DFT results

Sr₃InCrO₆ (R3̄c, rhombohedral) was studied in r2SCAN+U, where its field gradient Vzz (O) equals -3.67 ×10²¹ V/m², its field gradient's asymmetry (O) equals 0.64, its quadrupole coupling size (O) equals 2.27 MHz and its highest NQR line (O) equals 0.637 MHz.
Within r2SCAN, Ca₂Ni₃IrSb₄ (P4̄m2, tetragonal) is found to have a field gradient Vzz (Ca) of -0.41 ×10²¹ V/m², a field gradient's asymmetry (Ca) of 0.38, a quadrupole coupling size (Ca) of 0.403 MHz and a highest NQR line (Ca) of 0.085 MHz.
Within r2SCAN, K₂TaPN₄ (I4̄, tetragonal) is found to have a field gradient Vzz (Ta) of 1.02 ×10²¹ V/m², a field gradient's asymmetry (Ta) of 0.00, a quadrupole coupling size (Ta) of 77.9 MHz, a highest NQR line (Ta) of 16.7 MHz, a field gradient Vzz (P) of 0.041 ×10²¹ V/m² and a field gradient's asymmetry (P) of 0.00.
SrCoSi (P4/nmm, tetragonal) was studied in r2SCAN+rVV10, where its field gradient Vzz (Sr) equals -4.12 ×10²¹ V/m², its field gradient's asymmetry (Sr) equals 0.00, its quadrupole coupling size (Sr) equals 30.4 MHz, its highest NQR line (Sr) equals 5.07 MHz, its field gradient Vzz (Co) equals -2.84 ×10²¹ V/m² and its field gradient's asymmetry (Co) equals 0.00.
Within r2SCAN+rVV10, Fr₂LiCmBr₆ (Fm3̄m, cubic) is found to have a field gradient Vzz (Fr) of 0.00 ×10²¹ V/m², a field gradient Vzz (Li) of 0.00 ×10²¹ V/m², a field gradient Vzz (Cm) of 0.00 ×10²¹ V/m², a field gradient Vzz (Br) of 9.18 ×10²¹ V/m², a field gradient's asymmetry (Br) of 0.00 and a quadrupole coupling size (Br) of 68.5 MHz.
Within r2SCAN+rVV10, FrAuPuSe₃ (Cmcm, orthorhombic) is found to have a field gradient Vzz (Fr) of 15.8 ×10²¹ V/m² and a field gradient's asymmetry (Fr) of 0.51.
Ba₂Pt₄InSn (P3̄m1, trigonal) was studied in r2SCAN, where its field gradient Vzz (Ba) equals -15.2 ×10²¹ V/m², its field gradient's asymmetry (Ba) equals 0.00, its quadrupole coupling size (Ba) equals 86.8 MHz, its highest NQR line (Ba) equals 43.4 MHz, its field gradient Vzz (In) equals 22.5 ×10²¹ V/m² and its field gradient's asymmetry (In) equals 0.00.
Within r2SCAN, Ca₂YCu (P4mm, tetragonal) is found to have a field gradient Vzz (Y) of 1.80 ×10²¹ V/m², a field gradient's asymmetry (Y) of 0.00, a field gradient Vzz (Cu) of -0.06 ×10²¹ V/m², a field gradient's asymmetry (Cu) of 0.00, a quadrupole coupling size (Cu) of 0.331 MHz and a highest NQR line (Cu) of 0.166 MHz.
LiTlGa2Cl8 (R-3) was studied in r2SCAN+rVV10, where its field gradient Vzz (Ga) equals 0.067 ×10²¹ V/m², its field gradient's asymmetry (Ga) equals 0.00, its quadrupole coupling size (Ga) equals 0.276 MHz and its highest NQR line (Ga) equals 0.138 MHz.
Within r2SCAN+rVV10, Ba₃Ge₂Bi₃ (C2/m, monoclinic) is found to have a field gradient Vzz (Ge) of -8.15 ×10²¹ V/m², a field gradient's asymmetry (Ge) of 0.84, a quadrupole coupling size (Ge) of 38.6 MHz and a highest NQR line (Ge) of 6.06 MHz.
Ba₂Pd₃Bi₅ (Ibam, orthorhombic) was studied in r2SCAN+rVV10, where its field gradient Vzz (Ba) equals -0.67 ×10²¹ V/m², its field gradient's asymmetry (Ba) equals 0.69, its quadrupole coupling size (Ba) equals 3.84 MHz and its highest NQR line (Ba) equals 2.07 MHz.
Within r2SCAN, Cs₂RbEuF₆ (P2₁/c, monoclinic) is found to have a field gradient Vzz (Cs) of -4.17 ×10²¹ V/m², a field gradient's asymmetry (Cs) of 0.24, a quadrupole coupling size (Cs) of 0.345 MHz, a highest NQR line (Cs) of 0.074 MHz, a field gradient Vzz (Rb) of 0.98 ×10²¹ V/m² and a field gradient's asymmetry (Rb) of 0.87.